Simulation summary

With r²SCAN+U+rVV10, we obtain for CoMoCl5 [Cmme] a density of 3.01 g/cm³ and an energy above competing phases of 80 meV/atom.

Calculations on KCuCoF7 [Pc, No. 7] with r²SCAN+U yield a density of 3.77 g/cm³ and an energy above competing phases of 21 meV/atom.

With r²SCAN+U, we obtain for LiFe2F6 [P42nm] a density of 3.82 g/cm³ and an energy above competing phases of -12 meV/atom.

With DFT-r2SCAN, we obtain for ordered Cs0.8K0.2Br [R-3m, No. 166] a density of 3.49 g/cm³, an energy above competing phases of 13 meV/atom and a cohesive energy of 3.03 eV/atom.